Computed values

| formula | symmetry | system | method | remark | result |
|---|---|---|---|---|---|
| Si-substituted R3m InGaZnO4 (Ga-site fraction 6.25%, dopant density 7.7×10²⁰ cm⁻³) | - | host crystal with unmixed Ga and Zn layers at its undoped r2SCAN lattice constants, regularly spaced neutral dopants, without spin-orbit effects | LAK on r²SCAN geometries | not checked against measurements | Fermi level above the conduction band edge 0.971 eV |
| aqueous process yielding P(O)(OH)2(OGe(OH)2(SiH3)) + SiH4 from H3PO4 + Ge(OH)2(SiH3)2 | - | 1 M in pure H2O, no dissociation, no explicit solvent waters | PBE0-D3(BJ)/SMD//B3LYP-D4 | checked against only a few measurements | Gibbs energy of reaction at 25 °C -36.5 kJ/mol |
| monoclinic HfO2 | P21/c | interstitial Ti, net spin 1 μB at charge -1 and 0 μB at charge -2 | DD-r²SCAN | such barriers missed their lab check, and real ones can be far lower | classical capture barrier from the configuration-coordinate curves (electron capture at charge -1) 0.02 eV; Marcus capture barrier (electron capture at charge -1) 0.02 eV |
| amorphous In-Ga-Zn-O (In:Ga:Zn = 2:2:1) | - | O atom (bonded to 2 In and 1 Ga; 2.71 Å from the defect) at interstitial H (charge -1; as H on metal; nearest metals In at 1.8 Å, In at 2.1 Å, Ga at 3.3 Å, Zn at 3.4 Å and In at 3.6 Å) | LAK on r²SCAN geometries | such values missed their lab check; a learned potential made the glass; usually not the lowest form at this charge | quadrupole coupling C_Q of ¹⁷O 4.84 MHz |
| gas-phase dissociative ionization e⁻ + SnCl2(OMe) → SnCl2⁺ + OCH3 + 2 e⁻ | - | - | B2GP-PLYP-D3(BJ)//ωB97X-D3(BJ) | not checked against measurements | thermochemical threshold energy at 0 K 11.25 eV |
| Si(001)–SiO2 interface subjected to a biaxial compression of 1.5% | - | mean line of the regular Si atoms inside the Si in a stack | PBEsol on HSE06 geometries | one small model of the interface; the frozen core made Si's shifts 12% too large in test molecules | standard deviation over atoms of the initial-state Si 2p shift 0.08 eV |
| N_O defect in a-In-Ga-O (In/Ga = 3/1) | - | averaged over sites | HSE06 (relaxed in HSE06) | a learned potential made the glass; not checked against measurements, and a related check on crystals missed | transition level below conduction band (+1/0) 0.30 eV; transition level below conduction band (0/-1) 0.68 eV; transition level above valence band (+1/-1) 1.82 eV; transition level above valence band (+1/0) 2.03 eV; transition level above valence band (0/-1) 1.65 eV |
| H2O2(ads) on clean Mo(110) | - | coverage 0.89 per nm², reacted: split into 2 × OH (on Mo), 1 O-O bond opened | r²SCAN+rVV10 | - | shortest bond from adsorbate O to surface Mo 2.14 Å |
| quartz (silica) | P3221 | defect pair of Ge at the Si position and B at the Si position, charge +1, spin 1, about C1 symmetry, nucleus: O with 1 B at 1.45 Å and 1 Si at 1.68 Å, 2.36 Å from the atom with the most spin | r²SCAN on HSE06 geometries | HSE06, which gave the structure, may spread the hole too far; in a test radical the isotropic part was over 25% off the all-electron value | isotropic ¹⁷O hyperfine coupling a -29.6 MHz; axial ¹⁷O hyperfine coupling b (A∥ = a + 2b) -37.5 MHz |
| SiF2I2* → SiFI2* + F* on the Si-terminated (10-11) surface of hexagonal MoSi2 | - | - | harmonic transition-state theory on rev-vdW-DF2 | this method missed its lab check on barriers; an adsorbate has partly split | log10 of the backward rate constant in s⁻¹ (300 °C, per site at unit coverages) -0.8 |
| CH3NCH(O)O* → CH3NCHO* + O* on Cu(111) | - | - | rev-vdW-DF2 | not checked against measurements | reaction energy (each species adsorbed separately) -1.14 eV |
| a-Si3N4 surface at coverages of 4.3 nm⁻² for NH2 and 4.3 nm⁻² for NH | - | etch step (*N)3Si(NH2) + HF(g) → (*N)3SiF + NH3(g) (HF replacing NH2), initial d(Si-N) = 1.73, 1.73, 1.79, 1.79 Å at the reacting Si, 1.73 Å bond broken, cell area 1.16 nm² | r²SCAN+rVV10 | one patch of a glass that a learned potential made; one site of one small amorphous model; the surface is metastable, as it has a lower form | zero-point correction to the activation barrier (from the adsorbed state) 0.05 eV; zero-point correction to the transition-state energy (relative to the separated reactants) 0.11 eV; zero-point correction to the adsorption energy before reaction 0.07 eV |
| tetragonal (P4mm) PbZr0.5Ti0.5O3(001) sandwiched between short-circuited Cu(001) electrodes | - | 17 cation planes thick, ending in (Zr,Ti)O2, ordered alloy, fcc Cu strained to fit the film, abrupt single-domain model | r²SCAN+rVV10 | not checked against measurements | lower principal strain of the electrode to fit the film (positive if tensile) 0.0 %; higher principal strain of the electrode to fit the film (positive if tensile) 0.0 % |
| amorphous In-Ga-Zn-O (In:Ga:Zn = 1:1:2) | - | O atom (bonded to 1 In and 3 Zn; 2.95 Å from the defect) at an O vacancy (charge +2; the missing O was bonded to 2 In and 2 Zn; nearest metals Zn at 2.1 Å, In at 2.1 Å, In at 2.5 Å, Zn at 2.7 Å and Zn at 3.3 Å) | DFT-r2SCAN | not checked against measurements; a learned potential made the glass; without the cell's charged background, about 0.2 eV higher per unit of positive charge; with the core hole its sign may differ | initial-state O 1s binding-energy shift (relative to its element's mean in the defect-free film) 0.28 eV; initial-state O 1s binding-energy shift (relative to the same atom without the defect) 0.27 eV |
| Bi substituting for Sn in free-standing monolayer 1T-SnS2 | - | - | r²SCAN+rVV10 | - | most stable charge with Fermi level in mid gap 0.00 e |
| amorphous In-Ga-Zn-O (In:Ga:Zn = 1:1:4) | - | O atom (bonded to 4 Zn at 1.93 to 2.01 Å), defect-free, melt-quenched sample 1 | LAK on r²SCAN geometries | such values missed their lab check; a learned potential made the glass; the sign means little, as η is near 1 | quadrupole coupling C_Q of ¹⁷O -2.50 MHz |
| 3C-silicon carbide | - | W at the C position | r²SCAN with HSE06 band edges + a polaron self-interaction correction | such peaks were too low in GaN | emission peak if radiative (hole capture at charge +1) 0.89 eV |
| alpha-alumina | R-3c | defect pair of a native O interstitial and Ge at the Al position, charge -3, atom: Ge with 7 O at 1.98 to 2.54 Å, part of the defect | PBEsol ΔSCF on r²SCAN geometries | such values missed their lab check | core-level Ge 2p binding-energy shift (relative to Ge on Al's site at charge +1) -3.99 eV |
| gas-phase dissociation SnMe(NMe2)2 → Sn(NMe2)2 + CH3 | - | - | ωB97M-V//ωB97X-D3(BJ) | not checked against measurements | bond dissociation energy at 0 K 0.96 eV |
| step SiH4* + Cl* → SiH3* + HCl* on Rh(111) with a preadsorbed Cl coverage of 4.0 nm⁻² | - | simulation cell of 1.01 nm² in the surface plane | r²SCAN+rVV10//rev-vdW-DF2 | the same calculation in rev-vdW-DF2 missed its lab check on clean surfaces' barriers; an adsorbed state may be short-lived; it may split as it lands; the saddle has no imaginary mode on a rigid slab; a lower path, on which other bonds change too, may exist; DFT didn't follow the whole path; the slab's lower magnetic state isn't used | activation barrier from the separately adsorbed reactants 0.25 eV |
| fluorinated (111) surface of MgO bearing 13.1 bridging F per nm², following replacement of 4.4 O per nm² by 2 F apiece | - | removal of one surface atom as MgF2(g), lateral cell area of 0.92 nm² | rev-vdW-DF2//r²SCAN+rVV10 | not checked against measurements; a rebuilt layer, which a real surface needn't reach; an upper bound | removal energy (at the easiest site found, with any ligands taken from the surface) 4.21 eV |
| Ir(EtCp)(chd) adsorbed on Ir(111) precovered with 5.0 O per nm² | - | 1.61 nm² cell, chd: 1,3-cyclohexadiene | RPBE//rev-vdW-DF2 | the same calculation in rev-vdW-DF2 missed its lab check on clean surfaces; an adsorbed state may be short-lived | adsorption energy (negative if bound) 0.21 eV; change in adsorption energy from the clean surface (positive if weaker) -0.35 eV |
| AlH(acac) adsorbed on Co(0001) | - | acac: acetylacetonate | rev-vdW-DF2 | - | net Bader charge on the adsorbate 0.68 e; work function change on adsorption (one adsorbate per 0.85 nm²) -1.55 eV; highest harmonic wavenumber of the adsorbate 3119 cm-1 |
| AlB2-type scandium diboride | P6/mmm | - | r²SCAN with spin–orbit coupling | not checked against measurements | ballistic conductance per area (across the (0001) plane) 0.642 ×10¹⁵ S/m²; ballistic conductance per area (across the (10-10) plane) 0.732 ×10¹⁵ S/m²; ballistic conductance per area (across the (11-20) plane) 0.728 ×10¹⁵ S/m²; ballistic conductance per area (across the (10-11) plane) 0.708 ×10¹⁵ S/m²; ballistic conductance per area (mean over all planes) 0.708 ×10¹⁵ S/m² |
| Ce-substituted Pbca ZrO2 (antipolar orthorhombic), Ce/(all cations) = 3.12% | - | stress-free, Zr31CeO64 SQS supercell, one configuration | DFT-r2SCAN | - | shortest edge of the pseudocubic cell 5.060 Å; middle edge of the pseudocubic cell 5.111 Å; longest edge of the pseudocubic cell 5.278 Å |
| amorphous ternary oxide containing indium and zinc in a mole ratio of 1 to 5 | - | Zn atom (bonded to 5 O at 2.01 to 2.33 Å), defect-free, melt-quenched sample 2 | LAK on r²SCAN geometries | such values missed their lab check; a learned potential made the glass | quadrupole coupling C_Q of ⁶⁷Zn -11.4 MHz |
| Sn(NMe2)4 adsorbed on fluorinated monoclinic ZrO2(-111), with 18.0 F per nm² | - | not dissociated, surface concentration 0.75E14 cm-2 | RPBE-D3//r²SCAN+rVV10 | not checked against measurements; the surface is metastable, as it has a lower form; a bond of the surface opens | adsorption energy (negative if bound) -2.38 eV |
| clean TiO2 anatase (101) | - | ordered monolayer of the thiol C4H10S (R-SH → RS* + H*, R = butyl, H* on a surface anion), molecular coverage 2.58 nm⁻², 1 per periodic cell | BEEF-vdW on rev-vdW-DF2 geometries | not checked against measurements; protons moved, so the layer isn't quite the equation's product | reaction energy per molecule (from the uncoated surface and the gas, negative if favourable) -0.82 eV |
| wurtzite GaN | - | stress-free, uniform polarization reversal through the layered hexagonal structure | HSE06 on r²SCAN+rVV10 geometries | not checked against measurements | switching barrier 489.7 meV per formula unit |
| Ru(0001) with a quarter monolayer of atomic oxygen adsorbed at hcp hollows in a (2×2) arrangement | - | Cl atom (bonded to Ru of the surface; one of 3 alike) of reacted InCl3 (split into In (on Ru) and 3 × Cl (on Ru)), coverage = 0.99/nm2 | r²SCAN ΔSCF on r²SCAN+rVV10 geometries | not checked against measurements; other products may be lower | core-level Cl 2p3/2 binding-energy shift (relative to Cl bonded to In in gaseous InCl3, after adding the adsorbate-free surface's work function) -3.46 eV; initial-state part of the Cl 2p3/2 shift (relative to Cl bonded to In in gaseous InCl3, after adding the adsorbate-free surface's work function) -0.53 eV; final-state (screening) part of the Cl 2p3/2 shift (relative to Cl bonded to In in gaseous InCl3, after adding the adsorbate-free surface's work function) -2.93 eV |
| two-atom system of uncharged Y and Ta in free space | - | collision: head-on, energy: CM frame, electronic state: lowest found | scalar-relativistic MP2 | not checked against measurements; lacks spin-orbit coupling, which matters here; far from CCSD(T), as second order isn't enough | distance of closest approach (at 1 eV) 1.852 Å; distance of closest approach (at 3 eV) 1.761 Å; distance of closest approach (at 10 eV) 1.614 Å; distance of closest approach (at 30 eV) 1.422 Å |
| a-GeS2 | - | reaction Ge-S + HF → Ge-F + H-S of one molecule with one Ge-S bond, lowest obtained in a survey of bonds of the same type | r²SCAN+rVV10 | this method missed its lab check on reaction energies; a learned potential made the glass; the attacked bond doesn't fully break | reaction energy (from the free gas and the empty glass, negative if favourable) -0.84 eV |